We ran r2SCAN+rVV10 on N₁₇Sc₁₅ (P4/nmm) and found that its formation energy is -2.10 eV/atom. When CV₃ (Cmcm) is calculated with r2SCAN meta-GGA, the formation energy is -0.40 eV/atom. We ran r2SCAN+rVV10 on AlBe₂SbTe₂ (Cmc2₁) and found that its formation energy is -0.34 eV/atom. We ran r2SCAN+rVV10 on SnTe₃₂Zn₃₁ (P4̄3m) and found that its formation energy is -0.50 eV/atom.